Calculations on SrAuGe₂ [Cmcm] (+2% (001) biaxial strain, out-of-plane dimension fixed) with BLYP yield a density of states within about 0.2 eV of the Fermi energy of 0.382 states/eV per atom.
With TPSS, we obtain for RuAgCo [Pmm2] a density of states within about 0.2 eV of the Fermi energy of 1.117 states/eV per atom, a spin polarization around the Fermi energy of -46.69 % and a largest local magnetic moment (spin contribution) of 1.872 Bohr magnetons.
Calculations on YZrPt₆ [P4/mmm] with PBEsol yield a density of states within about 0.2 eV of the Fermi energy of 0.459 states/eV per atom, a VRH shear modulus G of 99.38 GPa, a Young's modulus E in the Hill approximation of 259.2 GPa, a C11 of 320.1 GPa, a C12 of 168.7 GPa and a C13 of 172.5 GPa.
Calculations on Fe₃Al₃Si [R3̄m] with PBEsol yield a density of states within about 0.2 eV of the Fermi energy of 0.791 states/eV per atom, a VRH shear modulus G of 112.1 GPa, a Young's modulus E in the Hill approximation of 278.0 GPa, a C11 of 342.7 GPa, a C12 of 109.6 GPa and a C13 of 95.28 GPa.
Calculations on ZrIr6Al [P4/mmm] with LDA yield a density of states within about 0.2 eV of the Fermi energy of 0.874 states/eV per atom.
Calculations on Co₃CuAl₂ [P3m1] with PBEsol yield a density of states within about 0.2 eV of the Fermi energy of 0.961 states/eV per atom, a spin polarization around the Fermi energy of -50.60 % and a largest local magnetic moment (spin contribution) of 1.371 Bohr magnetons.
Calculations on MnPt₃Co₂ [Pm] (lattice parameters set to MnFe₃Co₂ values) with v2-sregTM yield a density of states within about 0.2 eV of the Fermi energy of 1.151 states/eV per atom, a spin polarization around the Fermi energy of 16.60 % and a largest local magnetic moment (spin contribution) of 1.537 Bohr magnetons.
Calculations on NaUSe₄ [R3̄m] with MS-PBEl (remark: doubtful: this method may have relaxed the cell to another structure than the given one) yield a density of states within about 0.2 eV of the Fermi energy of 0.830 states/eV per atom.
With r2SCAN+rVV10, we obtain for TiSe2 [R-3m] (+2.4% biaxial strain in the (0001) plane, other dimensions held) (remark: doubtful: the average over energy may be far from the value at the Fermi level itself, and can even change the other way) a density of states within about 0.2 eV of the Fermi energy of 0.179 states/eV per atom.
With PBEsol, we obtain for Pd₃S [Cmcm] (uniaxial [100] strain of +3%) a density of states within about 0.2 eV of the Fermi energy of 0.420 states/eV per atom, an E(ε) − E(0) of 4.451 meV per atom and a longitudinal stress in uniaxial tension (+) or compression (−) of 2.835 GPa.
With OFR2, we obtain for MnB₄ (manganese tetraboride) [Immm] (under biaxial strain of +1.5% in the (001) plane) a density of states within about 0.2 eV of the Fermi energy of 0.120 states/eV per atom, a spin polarization around the Fermi energy of -22.47 % and a largest local magnetic moment (spin contribution) of 0.632 Bohr magnetons.
Calculations on HfRh₅ [Cmmm] (lattice parameters set to TiRh₅ values) with r2SCAN yield a density of states within about 0.2 eV of the Fermi energy of 0.997 states/eV per atom.
Calculations on VHf2SeS5 [Cm] (at 3 GPa) with rVV10 yield a density of states within about 0.2 eV of the Fermi energy of 0.472 states/eV per atom, a spin polarization around the Fermi energy of 92.59 % and a largest local magnetic moment (spin contribution) of 1.103 Bohr magnetons.
With mBEEF, we obtain for UFeSn [P-62m] (remark: doubtful) a density of states within about 0.2 eV of the Fermi energy of 1.442 states/eV per atom, a spin polarization around the Fermi energy of 85.23 % and a largest local magnetic moment (spin contribution) of 2.445 Bohr magnetons.
With OFR2, we obtain for Pd₃Ag₂Pb [Cmmm] a density of states within about 0.2 eV of the Fermi energy of 0.274 states/eV per atom.
With r2SCAN, we obtain for CoNi₃ [P6̄m2] (under biaxial strain of +1% in the (0001) plane) a density of states within about 0.2 eV of the Fermi energy of 1.191 states/eV per atom, a mean Fermi velocity ⟨vF⟩ of 2.958 10⁵ m/s, a spin polarization around the Fermi energy of -76.27 %, a largest local magnetic moment (spin contribution) of 2.002 Bohr magnetons, an E(ε) − E(0) of 3.129 meV per atom and an average of the two in-plane principal stresses (tension taken as positive) of 4.512 GPa. In the lab, unstrained CoNi3 (Fm-3m) shows an ordered moment of 1.9 μB (for Co, neutron diffraction).
With PBEsol+SOC, we obtain for YMnCoGe₂ [I4̄m2] a density of states within about 0.2 eV of the Fermi energy of 0.973 states/eV per atom, a largest local magnetic moment (spin contribution) of 2.311 Bohr magnetons and a maximum on-site orbital magnetic moment (absolute value) of 0.015 Bohr magnetons.
With vdW-DF3-opt1, we obtain for Ni2AgCu2In [P3m1] a density of states within about 0.2 eV of the Fermi energy of 0.475 states/eV per atom.
With LDA, we obtain for Au3Ge [Imm2] a density of states within about 0.2 eV of the Fermi energy of 0.349 states/eV per atom, a mean Fermi velocity ⟨vF⟩ of 7.786 10⁵ m/s and an energy relative to the Pmmn phase of 3.70 meV per atom.
Calculations on CrMn₃Ni₂ [Amm2] (4 GPa) with PBEsol yield a density of states within about 0.2 eV of the Fermi energy of 1.303 states/eV per atom.
With r2SCAN, we obtain for Ru7Al [Fm-3m] (+4.5% shear strain between [110] and [001]) (remark: doubtful) a density of states within about 0.2 eV of the Fermi energy of 1.101 states/eV per atom and an E(ε) − E(0) of 15.48 meV per atom.
Calculations on MgPt₂Al [P4/mmm] (+1% strain along [001], no Poisson relaxation) with PBEsol yield a density of states within about 0.2 eV of the Fermi energy of 0.272 states/eV per atom, a mean Fermi velocity ⟨vF⟩ of 7.748 10⁵ m/s, an E(ε) − E(0) of 0.951 meV per atom and a longitudinal stress in uniaxial tension (+) or compression (−) of 2.162 GPa.
With mBEEF, we obtain for HfTi₃C₃Si [R3m] a density of states within about 0.2 eV of the Fermi energy of 0.276 states/eV per atom.
With MVS, we obtain for In₂B₂NAs₃ [Amm2] (6 GPa) (remark: doubtful) a density of states within about 0.2 eV of the Fermi energy of 0.341 states/eV per atom.
With PBEsol, we obtain for BaLaTi₂O₅ [P4/mmm] a density of states within about 0.2 eV of the Fermi energy of 0.372 states/eV per atom, a VRH shear modulus G of 89.27 GPa, a Young's modulus E in the Hill approximation of 226.4 GPa, a C11 of 338.1 GPa, a C12 of 132.1 GPa and a C13 of 90.38 GPa.
Calculations on CoIrAl2Cu2 [C2/m] with PBEsol (remark: doubtful: the cells may differ in a second way, such as a distortion that only some of them made, so their differences needn't come from the stated change) yield a density of states within about 0.2 eV of the Fermi energy of 0.542 states/eV per atom.
With PBEsol, we obtain for Sc5AsTe4 [Immm] a density of states within about 0.2 eV of the Fermi energy of 0.680 states/eV per atom, a VRH shear modulus G of 33.57 GPa, a Young's modulus E in the Hill approximation of 87.37 GPa, a Voigt-Reuss-Hill Poisson ratio ν_VRH of 0.301, an aggregate compressional wave velocity VP of 4.541 km/s and an aggregate shear-wave velocity VS of 2.422 km/s.
With r2SCAN, we obtain for InAg2Sn4 [C2/m] (on the lattice of PdAg2Sn4) a density of states within about 0.2 eV of the Fermi energy of 0.379 states/eV per atom.
Calculations on WMoPd4 [P4/mmm] (+4.5% shear strain between [001] and [110]) with r2SCAN yield a density of states within about 0.2 eV of the Fermi energy of 0.716 states/eV per atom, an E(ε) − E(0) of 10.73 meV per atom and a shear stress component of 5.072 GPa.
With r2SCAN, we obtain for UPt₂Al₃ [P6/mmm] (remark: not the ground state) a density of states within about 0.2 eV of the Fermi energy of 0.555 states/eV per atom, a spin polarization around the Fermi energy of 33.65 % and a largest local magnetic moment (spin contribution) of 2.384 Bohr magnetons.
Calculations on Sr2Zn4Ga3Sn [P-4m2] (at 4 GPa) with PBEsol yield a density of states within about 0.2 eV of the Fermi energy of 0.323 states/eV per atom.
With HSE06, we obtain for URuIn₅ [P4/mmm] (remark: not the ground state) a density of states within about 0.2 eV of the Fermi energy of 0.319 states/eV per atom, a spin polarization around the Fermi energy of -2.45 % and a largest local magnetic moment (spin contribution) of 2.579 Bohr magnetons.